Computed values

When interstitial Cu in InAl3As4 (P-43m) (an ordered alloy) is calculated with G₀W₀@r2SCAN + r2SCAN relaxation energies (remark: a lower state may be missing; less sure for a partly filled d or f shell; a charge may not be stable; not converged with the cell's size; not checked against measurements), the E(+1/0) - E_VBM is 2.10 eV and the E(0/−1) - E_VBM is 2.17 eV.

We ran G₀W₀@r2SCAN + r2SCAN relaxation energies on Ag at the Y position in Al5Y3O12 garnet (remark: less sure for a partly filled d or f shell; the host's gap may be too narrow; not converged with the cell's size; not checked against measurements) and found that its E(0/−1) - E_VBM is 2.02 eV and its E(−1/−2) - E_VBM is 3.23 eV.

When Nb on Al's site in MgAl2O4 spinel (Fd-3m) is calculated with G₀W₀@r2SCAN + r2SCAN relaxation energies (remark: less sure for a partly filled d or f shell; the host's gap may be too narrow; not converged with the cell's size; not checked against measurements), the E(+2/+1) - E_VBM is 4.00 eV.

We ran r2SCAN meta-GGA on the Si–vacancy complex (Si_Hf–Va_O) in monoclinic HfO2 (P2_1/c) (on the O site with 3 Hf neighbours at a mean 2.08 Å, net spin 0 μB at charge +2 and 1 μB at charge +1) (remark: one charge is never the lowest (negative U); this method missed its lab check) and found that its E(+2/+1) - E_VBM is 3.45 eV and its E_CBM - E(+2/+1) is 1.13 eV.

We ran r2SCAN with HSE06 band edges on Rh at the La position in rhombohedral AlLaO3 (remark: less sure for a partly filled d or f shell; r2SCAN misplaces the host's 4f levels; the host's gap may be too narrow) and found that its E(+2/0) - E_VBM is 0.94 eV, its E_CBM - E(+2/0) is 4.38 eV, its E(0/−1) - E_VBM is 2.65 eV, its E_CBM - E(0/−1) is 2.67 eV, its E(−1/−2) - E_VBM is 3.19 eV and its E_CBM - E(−1/−2) is 2.13 eV.

We ran DD-r2SCAN on N on Ge's site next to a vacancy of Ge in diamond-cubic Ge (Fd-3m) (in its lowest form at each charge) (remark: the spin is unsure) and found that its E(0/−1) - E_VBM is 0.12 eV, its d(ET − EV)/dp, 0/-1 level is 0 meV/GPa and its d(EC − ET)/dp, 0/-1 level is 48 meV/GPa.

We ran HSE06 hybrid DFT on the Mg adatom defect in free-standing monolayer MoTe2 (2H phase) (remark: such values missed their lab check) and found that its E(+1/0) - E_VBM is 0.61 eV, its E_CBM - E(+1/0) is 0.96 eV and its ε(+1/0) vs. vacuum is -4.61 eV.

We ran r2SCAN meta-GGA on the F–Sn complex (F_O–Sn_Si) in α-quartz SiO2 (P3_221) (net spin 1 μB at charge 0 and 0 μB at charge -1, in a metastable form at charge 0) (remark: it has rearranged away from the named sites; this method missed its lab check) and found that its E(0/−1) - E_VBM is 3.41 eV and its E_CBM - E(0/−1) is 3.20 eV.

When the Ca–vacancy complex (Ca_Zr–Va_O) in monoclinic ZrO2 (P2_1/c) (in its lowest form at each charge) is calculated with r2SCAN meta-GGA (remark: not checked against measurements), the E(−1/−2) - E_VBM is 4.10 eV, the d(ET − EV)/dp, -1/-2 level is 9 meV/GPa and the d(EC − ET)/dp, -1/-2 level is -8 meV/GPa.

When a single Sn interstitial in a-C:H with 36% H content (mean over cells' lowest sites) is calculated with r2SCAN+rVV10 on r2SCAN geometries (remark: not checked against measurements; the glass is a bond-switching model; charge or spin leaves the guest in some cells; inside a band), the E(+2/+1) - E_VBM is -1.17 eV and the E(+1/0) - E_VBM is -0.05 eV.

We ran r2SCAN+rVV10 on freestanding monolayer β-antimonene with one adsorbed Al atom (remark: such values missed their lab check) and found that its E(+1/0) - E_VBM is -0.07 eV, its E_CBM - E(+1/0) is 1.58 eV, its ε(+1/0) vs. vacuum is -5.14 eV, its E(0/−1) - E_VBM is 1.15 eV, its E_CBM - E(0/−1) is 0.35 eV and its ε(0/-1) vs. vacuum is -3.92 eV.

When Re at the Al position in CuAu-I AlGaAs2 (an ordered alloy) is calculated with r2SCAN with HSE06 band edges (remark: spin-orbit coupling matters here, and is left out; less sure for a partly filled d or f shell), the E(+1/0) - E_VBM is 0.59 eV and the E_CBM - E(+1/0) is 1.26 eV.